First-principles data

Measurements on GaSe (ε) find a band gap of 2.0 eV (298 K, direct). When GaSe (space group Cm) is calculated with HSE06+D3(BJ), the calculated VBM–CBM gap is 1.67 eV.

When Sn3SiGe3C (space group P3m1) is calculated with LDA, the DOS within ~0.4 eV of E_F is 0.278 states/eV per atom.

When PtAuSn2(11-20) (space group P-3m1, #164) (8.6 Å thick layer) is calculated with r2SCAN, the surface energy σ is 0.92 J m-2.

When a sheet of SnGeSe2 (space group Pmc21) (3 layers) is calculated with r2SCAN+rVV10, the calculated VBM–CBM gap is 0.66 eV.